Simulation summary

When tetragonal Mo2IrSi3 in P4/mmm, No. 123 (+2% isotropic strain within the (110) plane) is calculated with r2SCAN meta-GGA, the strain normal to the (110) plane is -2.207 %. When Cs2Li4Br5Cl in I-42m (at 0.5 GPa) is calculated with HSE06 hybrid DFT, the computed smallest direct gap is 5.922 eV. When tetragonal NiCoS2 in P-4m2, No. 115 is calculated with HSE06 hybrid DFT (remark: doubtful: the cells may be in different spin or electronic states, so their differences needn't come from the stated change), the density of states within about 0.4 eV of the Fermi level is 0.203 states/eV per atom, the spin polarisation near the Fermi level is -57.60 % and the largest spin moment on one atom is 2.426 μB. We ran DFT (PBEsol) on tetragonal ScAg2GaS4 in I-4, No. 82 and found that its hole mass (harmonic mean over directions) is 2.086 m_e, its shear modulus (Hill average) is 13.31 GPa, its Young's modulus (Hill average) is 37.53 GPa, its elastic constant C11 is 78.07 GPa and its elastic constant C12 is 62.43 GPa. When hexagonal Ca2Hg2SiGe in P-6m2, No. 187 is calculated with DFT-LDA (remark: without LO-TO splitting), the highest zone-center phonon is 280 cm⁻¹. We ran HSE06+D3(BJ) on trigonal HfVBr6 in P-31m, No. 162 and found that its volume is 28.9 Å³ per atom. We ran PET-OMat-S (machine-learned potential) on tetragonal LiAgGa2Te4 in I-4, No. 82 (+1.2% strain applied along the [110] axis) and found that its lowest optical phonon at the zone centre (negative if imaginary) is 36.77 cm⁻¹. We ran rVV10 on TaNb2Se6H3 in Cm and found that its formation energy is -0.70 eV per atom. We ran RPA@r2SCAN on rhombohedral TiTaC2 in R3m, No. 160 and found that its formation energy is -0.63 eV per atom. We ran r2SCAN+D3(BJ) on trigonal Zr2SnS5Se in P3m1, No. 156 (P = 2 GPa) (remark: without LO-TO splitting) and found that its highest zone-center phonon is 364 cm⁻¹. We ran r2SCAN meta-GGA on tetragonal Sr2Fe2OS2F2 in I4/mmm, No. 139 (remark: without LO-TO splitting) and found that its highest zone-center phonon is 516 cm⁻¹. When orthorhombic Mg5CdTe2SSe3 in Pmm2, No. 25 is calculated with r2SCAN meta-GGA, the hole mass (harmonic mean over directions) is 0.424 m_e.